Computed values

According to ωB97M-V//ωB97X-D3(BJ), gaseous OsOF2⁺ (cation of: difluorooxoosmium) has a ground state multiplicity M of 2.
At the ωB97M-V//ωB97X-D3(BJ) level, gaseous IrOF4⁺ (cation of: tetrafluorooxoiridium) shows a ground state multiplicity M of 1.